Calculated properties

RPBE//rev-vdW-DF2 gives cleavage of CO2* into CO* and O* on Mo(110) with 7.1 CO per nm² preadsorbed (supercell area of 1.12 nm²) (remark: no saddle, as the path falls straight to the products) an energy barrier of the proposed pathway from the adsorbed reactant of 0.01 eV and a maximum energy along the proposed path relative to the separately adsorbed products of 1.47 eV.

r2SCAN+rVV10//rev-vdW-DF2 predicts that the reaction Ru(Me-amd)* → Ru* + Me-amd* on Ru(10-15) (Me-amd: N,N'-dimethylacetamidinate) (remark: the same calculation in rev-vdW-DF2 missed its lab check; no saddle was found on the path) has an energy barrier of the proposed pathway from the adsorbed reactant of 0.30 eV.

r2SCAN+rVV10//rev-vdW-DF2 gives the decomposition of surface-bound CH3C(O)NCH to surface-bound CH3C(O)NC and hydrogen adatom on Ir(111) (remark: the same calculation in rev-vdW-DF2 missed its lab check; no saddle, as the path falls straight to the products) an energy barrier of the proposed pathway from the adsorbed reactant of 0.59 eV.